First-principles data

formula, case, functional, remark, barrier to reach the tetragonal phase [meV per formula unit]
"vacancy-compensated Ca-doped Pca2₁ Hf0.5Zr0.5O2, Ca on 6.25% of cation sites and vacancies on 3.12% of O sites", "(001) film at +2% biaxial strain, one quasi-random Hf15Zr15Ca2O62 cell, uniform polarization reversal through the tetragonal structure", HSE06 on r2SCAN+rVV10 geometries, not checked against measurements; the tetragonal structure is distorted; the reversed state isn't stable, 27.1
polar orthorhombic (Pca21) ZrO2 with Y on 12.5% of the cation sites and compensating vacancies on 3.12% of the O sites, "(001) film at -2% biaxial strain, one quasi-random Zr28Y4O62 cell, uniform polarization reversal through the tetragonal structure", HSE06 on r2SCAN+rVV10 geometries, not checked against measurements; a more distorted form of the stress-free polar phase is lower; the reversed state isn't stable, 2.4